According to r2SCAN meta-GGA, tetragonal Ca2MnPt3Ge4 [P-4m2] has a PDOS(E_F) of calcium 3d orbitals per eV per atom of Ca of 0.28, a PDOS(E_F) of manganese 3d orbitals per eV per atom of Mn of 0.50, a PDOS(E_F) of platinum 5d orbitals per eV per atom of Pt of 0.31, a PDOS(E_F) of germanium 4s orbitals per eV per atom of Ge of 0.058 and a PDOS(E_F) of germanium 4p orbitals per eV per atom of Ge of 0.40. According to r2SCAN meta-GGA, tetragonal Nb14MoSn [P4/mmm] has a PDOS(E_F) of niobium 4d orbitals per eV per atom of Nb of 1.02, a PDOS(E_F) of molybdenum 4d orbitals per eV per atom of Mo of 0.80, a PDOS(E_F) of tin 5s orbitals per eV per atom of Sn of 0.11 and a PDOS(E_F) of tin 5p orbitals per eV per atom of Sn of 0.33. At the r2SCAN meta-GGA level, monoclinic HfMoAs4 [Cm] shows a PDOS(E_F) of hafnium 5d orbitals per eV per atom of Hf of 0.031, a PDOS(E_F) of molybdenum 4d orbitals per eV per atom of Mo of 0.031, a PDOS(E_F) of arsenic 4s orbitals per eV per atom of As of 0.001 and a PDOS(E_F) of arsenic 4p orbitals per eV per atom of As of 0.015. According to r2SCAN meta-GGA, orthorhombic Mg4PtGa3 [Pmm2] has a PDOS(E_F) of platinum 5d orbitals per eV per atom of Pt of 0.20, a PDOS(E_F) of gallium 4s orbitals per eV per atom of Ga of 0.058 and a PDOS(E_F) of gallium 4p orbitals per eV per atom of Ga of 0.47.